## low-cristobalite SiO2 (101) facet terminated by single silanols at 4.9/nm², surface O atom (bonded to Si, and to Hf of the adsorbate; 0.4 Å below the adsorbate-free surface's top heavy atom) beside the adsorbed product of the step Hf-O-H* + TiCl4 → Hf-O-TiCl3* + HCl (earlier: HfCl4 binds at O-H and loses Cl as HCl, then H2O replaces the grafted group's Cl with OH, releasing HCl (three times)), adsorbed at an areal density of 0.61/nm²
r2SCAN+rVV10 results
remark: the product may have lower forms
bond length O-Si: 1.62 Å
bond length O-Hf (to the adsorbate): 1.92 Å